Q: What does unimolecular rate theory on ωB97M(2)//PBE0-D3(BJ) give for gaseous MoCp2Cl2 (N2 bath gas at 100 Pa, reactant at 10 Pa) (remark: the same calculation in ωB97M-V missed its lab check on main-group rates; the fastest channel needs a change of spin, so may be far slower; far from the other functionals)?
A: The decadic logarithm of the maximum total rate coefficient for single-step unimolecular decomposition in s⁻¹ at 100 °C is -20.5, the decadic logarithm of the maximum total rate coefficient for single-step unimolecular decomposition in s⁻¹ at 200 °C is -11.5, the decadic logarithm of the maximum total rate coefficient for single-step unimolecular decomposition in s⁻¹ at 300 °C is -5.7, the decadic logarithm of the maximum total rate coefficient for single-step unimolecular decomposition in s⁻¹ at 400 °C is -1.6 and the temperature at which the upper bound on the total single-step unimolecular decomposition rate constant reaches 0.01 s⁻¹ is 390 °C.

Task: estimate the unimolecular rate theory on ωB97M(2)//PBE0-D3(BJ) result for gaseous WO2Br (N2 bath gas at 100 Pa, reactant at 10 Pa) (remark: the same calculation in ωB97M-V missed its lab check on main-group rates).
Answer: decadic logarithm of the maximum total rate coefficient for single-step unimolecular decomposition in s⁻¹ at 100 °C -43.1, decadic logarithm of the maximum total rate coefficient for single-step unimolecular decomposition in s⁻¹ at 200 °C -31.3, decadic logarithm of the maximum total rate coefficient for single-step unimolecular decomposition in s⁻¹ at 300 °C -23.7 and decadic logarithm of the maximum total rate coefficient for single-step unimolecular decomposition in s⁻¹ at 400 °C -18.5